Q: What does GGA-PBEsol give for orthorhombic CaSrGe$_{2}$O$_{6}$ in Pmma ((2,2) superlattice)?
A: The E$_{form}$ is -2.30 eV per atom.